## Al2O3 (bulk) (R-3c), etch reaction 1/2 Al2O3(s) + 3 CF3COOH(g) → Al(CF3COO)3(g) + 1.5 H2O(g)
RPBE//r2SCAN+rVV10 results
remark: only r2SCAN+rVV10 has a lab check's verdict
energy of the overall reaction per atom removed: 0.32 eV

## ZrF4 in the amorphous phase, reaction Zr* + 4 F* + 2 Hhfac(g) → Zr vacancy + ZrF2(hfac)2(g) + 2 HF(g) at a top Zr atom (originally bonded to 6 F), 1.39 nm² cell
rev-vdW-DF2//r2SCAN+rVV10 results
remark: r2SCAN+rVV10 missed its lab check on which materials etch; one site of one small amorphous model
energy of the overall reaction per atom removed: 2.18 eV

## amorphous HfO2 with 6.7×10¹⁴ F atoms/cm², reaction Hf* + 4 F* + 4 Hhfac(g) → Hf vacancy + Hf(hfac)4(g) + 4 HF(g) at a top Hf atom (originally bonded to 5 F and 1 O), 1.19 nm² cell
ωB97M-V//r2SCAN+rVV10 results
remark: r2SCAN+rVV10 missed its lab check on which materials etch; one patch of a glass that a learned potential made; the surface is metastable, as it has a lower form
energy of the overall reaction per atom removed: 3.51 eV

## AlF3 (bulk) (R-3c), etch reaction AlF3(s) + CH4(g) → AlF2(CH3)(g) + HF(g)
rev-vdW-DF2//r2SCAN+rVV10 results
remark: only r2SCAN+rVV10 has a lab check's verdict
energy of the overall reaction per atom removed: 4.50 eV

## F-covered bixbyite In2O3(111) with 3.4 F atoms per nm², reaction In* + 3 F* + HCl(g) → In vacancy + InF2Cl(g) + HF(g) at a top In atom (originally bonded to 3 O and 3 F), 1.78 nm² cell
rev-vdW-DF2//r2SCAN+rVV10 results
remark: r2SCAN+rVV10 missed its lab check on which materials etch
energy of the overall reaction per atom removed: 4.92 eV

## HfF4(100) facet, reaction Hf* + 4 F* + HCOOH(g) → Hf vacancy + HfF3(HCOO)(g) + HF(g) at a top Hf atom (originally bonded to 6 F), 1.52 nm² cell
rev-vdW-DF2//r2SCAN+rVV10 results
remark: r2SCAN+rVV10 missed its lab check on which materials etch
energy of the overall reaction per atom removed: 2.95 eV

## LaF3(0001) facet, reaction La* + 3 F* + SiI4(g) → La vacancy + LaF2I(g) + SiFI3(g) at a top La atom (originally bonded to 9 F), 1.33 nm² cell
r2SCAN+rVV10 results
remark: this method missed its lab check on which materials etch
energy of the overall reaction per atom removed: 5.70 eV

## (100) surface of β-ZrF4, reaction Zr* + 4 F* + 2 SiBr4(g) → Zr vacancy + ZrF2Br2(g) + 2 SiFBr3(g) at a top Zr atom (originally bonded to 6 F), 1.54 nm² cell
HSE06-D3(BJ)//r2SCAN+rVV10 results
remark: r2SCAN+rVV10 missed its lab check on which materials etch
energy of the overall reaction per atom removed: 2.53 eV

## fluorinated β-Ga2O3(010), θ(F) = 11.6 nm⁻², reaction Ga* + 3 F* + 3 SiCl4(g) → Ga vacancy + GaCl3(g) + 3 SiFCl3(g) at a top Ga atom (originally bonded to 3 F and 2 O), 1.37 nm² cell
RPBE//r2SCAN+rVV10 results
remark: r2SCAN+rVV10 missed its lab check on which materials etch; the surface is metastable, as it has a lower form
energy of the overall reaction per atom removed: -0.26 eV

## InF3 (bulk) (R-3c), etch reaction InF3(s) + CH3OH(g) → InF2(OCH3)(g) + HF(g)
HSE06-D3(BJ)//r2SCAN+rVV10 results
remark: only r2SCAN+rVV10 has a lab check's verdict
energy of the overall reaction per atom removed: 3.60 eV

## bulk ScF3 (Pm-3m), etch reaction ScF3(s) + 3 H(Me2amd)(g) → Sc(Me2amd)3(g) + 3 HF(g) (Me2amd = N,N'-dimethylacetamidinate)
r2SCAN+rVV10 results
energy of the overall reaction per atom removed: 4.84 eV

## NiF2(110) facet, reaction Ni* + 2 F* + 2 Al(CH3)3(g) → Ni vacancy + Ni(CH3)2(g) + 2 AlF(CH3)2(g) at a top Ni atom (originally bonded to 5 F), 1.20 nm² cell
rev-vdW-DF2//r2SCAN+rVV10 results
remark: r2SCAN+rVV10 missed its lab check on which materials etch; another spin state is close in energy
energy of the overall reaction per atom removed: 1.65 eV

## ZnO (bulk) (P63mc), etch reaction ZnO(s) + 2 HCl(g) + en(g) → ZnCl2(en)(g) + H2O(g) (en = ethylenediamine)
HSE06-D3(BJ)//r2SCAN+rVV10 results
remark: only r2SCAN+rVV10 has a lab check's verdict
energy of the overall reaction per atom removed: -1.71 eV

## NiCl2(10-14), reaction Ni* + 2 Cl* + H(Me2amd)(g) → Ni vacancy + NiCl(Me2amd)(g) + HCl(g) (Me2amd = N,N'-dimethylacetamidinate) at a top Ni atom (originally bonded to 5 Cl), 1.44 nm² cell
rev-vdW-DF2//r2SCAN+rVV10 results
remark: r2SCAN+rVV10 missed its lab check on which materials etch; its electronic state is in doubt
energy of the overall reaction per atom removed: 2.84 eV